Simulation summary

CaMg3Se4 [No. 8]; HSEsol; calculated electronic band gap 3.42 eV
Na2TaBiO6 [No. 225]; hybrid DFT (HSE06); calculated electronic band gap 2.56 eV
Na2ScO6Cl [R-3]; hybrid DFT (HSE06); calculated electronic band gap 3.11 eV
Sr2PN [No. 8]; DFT (PBEsol); calculated electronic band gap 0.00 eV
Cs3RbTe2 [No. 115], (001)-plane biaxial strain: -1.5%; hybrid DFT (HSE06); calculated electronic band gap 2.53 eV
Sn2Si3 [No. 44], pressurized to 6 GPa; DFT (PBEsol); calculated electronic band gap 0.00 eV
ZrSn3Se8 [No. 10], lattice fixed to that of VSn3Se8; HSE06+D3(BJ) (remark: doubtful: it relaxed to a cell whose proportions differ from the given one's by over 8%); calculated electronic band gap 0.00 eV
BaSr2Zn3O6 [C2]; hybrid DFT (HSE06); calculated electronic band gap 3.82 eV